Q: What does MS2 give for MgHg3Se4 in Pm-3m (remark: doubtful: it includes the strain energy of another functional's geometry)?
A: The formation energy referenced to the Fm-3m phases of MgSe and HgSe is 15.65 meV per atom.

Task: estimate the DFT (PBEsol) result for hexagonal AlAgO2 in No. 194 (biaxial ε∥ = +2%, (0001) plane).
Answer: strain energy per atom 8.987 meV per atom and average in-plane normal stress (+ tensile, − compressive) 6.642 GPa

Task: estimate the DFT-LDA result for monoclinic Zn4S2SeTe in No. 6 (-1.6% strain applied along the [100] axis).
Answer: V/N 21.3 Å³ per atom

Q: What does HSE06 hybrid DFT give for In3Ga4P6As in R3m (+1.5% biaxial strain in the (0001) plane)?
A: The calculated energy gap is 1.38 eV.

Q: What does HSE12s give for Sn3O4 in P21/c (+2% uniaxial strain along [001])?
A: The calculated direct band gap is 2.711 eV.

Task: estimate the DFT (PBEsol) result for trigonal PtPdSb2 in No. 164.
Answer: bulk resistivity at room temperature 17.4 μΩ cm

Task: estimate the r2SCAN+rVV10 result for MgSc2Se4 in R-3m.
Answer: V/N 27.4 Å³ per atom

Q: What does r2SCAN meta-GGA give for rhombohedral Bi2Au3Rb2Cs in No. 166?
A: The average ε∞ is 8.601 and the long-wavelength refractive index n∞ averaged over polarisation directions is 2.933.

Q: What does r2SCAN meta-GGA give for HfGeO4 in Pmmm?
A: The ΔEf is -2.66 eV per atom.

Q: What does DFT (PBEsol) give for rhombohedral LaCsSe2 in No. 166?
A: The elastic Debye temperature θD is 195.1 K.

Q: What does PBE0 give for rhombohedral Zn3Hg2S2Se3 in No. 160?
A: The calculated direct band gap is 1.400 eV.

Q: What does DFT-LDA give for tetragonal CuTlS in No. 129?
A: The V/N is 19.1 Å³ per atom.

Q: What does DFT-LDA give for monoclinic Mn5MgSSe5 in No. 8 (remark: not the ground state)?
A: The magnetization M is 1.99 μB/atom.

Task: estimate the DFT (PBEsol) result for monoclinic LiC2N2Br in No. 12.
Answer: lowest zone-center optical phonon frequency (negative if imaginary) -152.8 cm⁻¹, average ε∞ 3.119 and long-wavelength refractive index n∞ averaged over polarisation directions 1.766

Q: What does MS1 give for Sc3C2 in P-3m1 (at 10 GPa)?
A: The calculated energy gap is 0.00 eV.

Task: estimate the DFT (PBEsol) result for CsRbH4N2 in Pm (on the lattice of CsKH4N2).
Answer: lowest zone-center optical phonon frequency (negative if imaginary) 36.20 cm⁻¹, average ε∞ 2.943 and long-wavelength refractive index n∞ averaged over polarisation directions 1.716

Q: What does DFT (PBEsol) give for ScNaS2 in R-3m (on the lattice of ScCuS2) (remark: without LO-TO splitting)?
A: The highest-frequency Γ mode without LO–TO splitting is 560 cm⁻¹.

Task: estimate the MVS result for cubic Mn7Pd in No. 225 (biaxial ε∥ = -3%, (001) plane) (remark: doubtful: the cells may be in different spin or electronic states, so their differences needn't come from the stated change).
Answer: magnetization M 1.53 μB/atom

Q: What does PET-MAD-S 1.6 (machine-learned potential) give for tetragonal Ti2ScSi2 in No. 127?
A: The V/N is 16.4 Å³ per atom.

Task: estimate the MACE-MPA-0 (machine-learned potential) result for monoclinic HfSnGe2O7 in No. 5.
Answer: ΔEf -2.24 eV per atom

Task: estimate the DFT (PBEsol) result for GaAl2BN4 in I-42m (-2% biaxial strain in the (001) plane).
Answer: long-wavelength refractive index n∞ averaged over polarisation directions 2.274 and birefringence n∥ − n⊥ relative to the optic axis -0.045

Q: What does PET-OMat-S (machine-learned potential) give for ScAsSe in I4/mmm?
A: The G_VRH is 50.11 GPa, the E_Hill is 123.7 GPa, the elastic constant C11 is 153.7 GPa, the elastic constant C12 is 62.78 GPa, the elastic constant C13 is 32.94 GPa and the elastic constant C33 is 139.5 GPa.

Task: estimate the DFT (PBEsol) result for hexagonal Al3MnTiHf2 in No. 183.
Answer: mean density of states in a window of roughly ±0.4 eV centred on EF 0.764 states/eV per atom, spin polarization ratio near the Fermi energy 17.01 %, G_VRH 79.06 GPa, E_Hill 192.0 GPa, highest phonon frequency at q = 0 for the cell used in the calculation 504.0 cm⁻¹ and maximum site-projected spin moment 1.583 μ_B

Q: What does PET-MAD-S 1.6 (machine-learned potential) give for Ba8ZnCd3 in C2/m?
A: The ΔEf is -0.22 eV per atom.

Task: estimate the r2SCAN meta-GGA result for trigonal Cu2CaP2 in No. 164 (remark: doubtful: two programs disagree under PBEsol).
Answer: lattice parameter c 6.744 angstrom

Q: What does r2SCAN meta-GGA give for tetragonal CoMnSrP2 in No. 119 (fixed SrMnIrP2 cell)?
A: The lowest zone-center optical phonon frequency (negative if imaginary) is 96.51 cm⁻¹.

Task: estimate the WC result for cubic CuMoNbTi in No. 216 (biaxial ε∥ = +0.5%, (001) plane).
Answer: mean density of states in a window of roughly ±0.2 eV centred on EF 1.006 states/eV per atom and average Fermi velocity 3.348 10⁵ m/s

Task: estimate the MS-PBEl result for TaW2Mo in Immm.
Answer: mean density of states in a window of roughly ±0.4 eV centred on EF 0.424 states/eV per atom

Task: estimate the HSE06 hybrid DFT result for tetragonal SnInCu2Pd2 in No. 107 (biaxial ε∥ = +0.8%, (110) plane).
Answer: V/N 16.9 Å³ per atom

Q: What does PBEsol+DMFT give for trigonal MnScRbCl6 in No. 149?
A: The max. long-lived d moment (PM state) is 4.874 μ_B and the largest instantaneous d-electron local moment is 4.886 μ_B.

Task: estimate the r2SCAN meta-GGA result for Y2ZrIr3 in P-3m1.
Answer: product of resistivity and electron mean free path along the c direction 13.24 10⁻¹⁶ Ω m²

Task: estimate the MACE-MPA-0 (machine-learned potential) result for monoclinic Ba4SiGeS4Se4 in No. 6 (-1.5% strain applied along the [010] axis).
Answer: V/N 30.3 Å³ per atom